We ran r2SCAN on TaNb3N4 (P-6, no. 174) and found that its formation energy per atom is -1.35 eV atom⁻¹.
When Nb5B2N2 (Cmmm, no. 65) is calculated with r2SCAN, the formation energy per atom is -0.92 eV atom⁻¹.
We ran r2SCAN on Mg3SbN (R-3m, no. 166) and found that its formation energy per atom is -0.72 eV atom⁻¹.
When Ag5PO4 (Pmn2_1, no. 31) is calculated with r2SCAN, the formation energy per atom is -0.99 eV atom⁻¹.
We ran r2SCAN on AcFeNiGe2 (I-4m2, no. 119) and found that its formation energy per atom is -0.50 eV atom⁻¹.
We ran HSEsol on Cs2RbNbSe4 (P21/c) and found that its formation energy per atom is -1.29 eV atom⁻¹.
We ran r²SCAN+rVV10 on Mo4Te3 (Pmm2) and found that its formation energy per atom is -0.09 eV atom⁻¹.
We ran r2SCAN on ScGa3O3 (C2/m, no. 12) and found that its formation energy per atom is -2.09 eV atom⁻¹.
We ran r2SCAN on Nb4Fe4Ge3Si4 (I4/mmm, no. 139) and found that its formation energy per atom is -0.40 eV atom⁻¹.
We ran r2SCAN on Ag2HfO3 (P6_3cm, no. 185) (no spin) and found that its formation energy per atom is -1.94 eV atom⁻¹.
We ran r²SCAN+U on HgSc5Cr5F30 (P1, no. 1) and found that its formation energy per atom is -3.56 eV atom⁻¹.
We ran r²SCAN+rVV10 on Li2BaTe2 (Pnma, no. 62) and found that its formation energy per atom is -1.54 eV atom⁻¹.
When NaZrON (Pmmn) is calculated with r²SCAN+rVV10, the formation energy per atom is -2.24 eV atom⁻¹.
We ran r2SCAN on Ca2NiAs2 (C2/m, no. 12) (no spin) and found that its formation energy per atom is -1.00 eV atom⁻¹.
When SrAgAl (Ima2, no. 46) is calculated with r2SCAN, the formation energy per atom is -0.27 eV atom⁻¹.
When MnSnVO6 (Pbcn, no. 60) is calculated with r²SCAN+U+rVV10, the formation energy per atom is -2.08 eV atom⁻¹.